Computed values

We ran hybrid DFT (HSE06) on GaCuNb4C2 (space group P-6m2, No. 187) and found that its density of electronic states g(E) within roughly 0.2 eV on either side of the Fermi level is 0.325 states/eV per atom.